crystal & space group & theory & result \\
\hline
Dy & R-3m & DFT (r2SCAN) & width of the hyperbolic frequency range 0.05 eV; mean interband ε″ (800–2500 nm) 32 \\
MoO2F & Cm & r2SCAN+U & mean Bader effective charge Q_B of Mo 2.75 e; mean Bader effective charge Q_B of O -1.01 e; mean Bader effective charge Q_B of F -0.74 e \\
PrRuGe & P4/nmm & DFT (r2SCAN) & D(E_F) 0.74 per eV per atom \\
C9H12N4O4S & P-1 & r2SCAN+rVV10 & hole effective mass m_h* at 5° to the [110] axis 4.9 m_e; hole effective mass m_h* at 12° to the [1−10] axis 14 m_e \\
LaNi6Ga4 & P-6m2 & DFT (r2SCAN) & plasma frequency 3.40 eV; Fermi-surface rms average of v_F 3.14 ×10⁵ m/s; product of resistivity and mean free path 14.8 ×10⁻¹⁶ Ω m²; lowest free-carrier plasma energy 3.23 eV; maximum plasma frequency 3.72 eV; ρλ along the most favorable axis 11.8 ×10⁻¹⁶ Ω m² \\
Au2SnBi & Pmmn & r2SCAN+rVV10 & volume-normalized absorption cross section of a small nanosphere in water (400–700 nm) 15 μm²/μm³; volume-normalized absorption cross section of a small nanosphere in water (700–1350 nm) 2.8 μm²/μm³ \\
L12 TaCo3 & Pm-3m & DFT (r2SCAN) & magnetic moment per atom 0.46 Bohr magnetons per atom \\
Ba7H12Br2 & P-6 & DFT (r2SCAN) & compression modulus 32 GPa \\